Simulation summary

ωB97X-D3(BJ) gives the reactant complex of the gas-phase ligand exchange HfH2Cl2 + BH3 → HfH3Cl + BH2Cl (singlet) a H-B Mayer bond order (additional bond between the two reactants) of 0.66 and a total Hirshfeld charge on the first reactant's atoms of 0.13 e.